SiGe (P3m1, no. 156) by PET-OMat-S (machine-learned potential) -> volume per atom 22.0 Å^3/atom
RhCoNi2 (C2/m, no. 12) by r2SCAN -> electronic DOS in a window of about ±0.2 eV centered on the Fermi energy 0.938 states/eV per atom, ⟨v_F⟩ 3.476 10⁵ m/s, spin polarization near the Fermi level -65.21 %, highest spin magnetic moment among all atomic sites 2.007 μB
Pt2CuAl (P4/mmm, no. 123), +1.2% uniaxial strain along [001] by EAM (force field) (remark: doubtful: it relaxed to a cell whose proportions differ from the given one's by over 8%) -> volume per atom 14.0 Å^3/atom
CaCu5-type lanthanum pentanickel (P6/mmm, no. 191), +1% biaxial strain in the (0001) plane, other dimensions held by r2SCAN -> electronic DOS in a window of about ±0.2 eV centered on the Fermi energy 0.703 states/eV per atom, spin polarization near the Fermi level -56.14 %, highest spin magnetic moment among all atomic sites 0.435 μB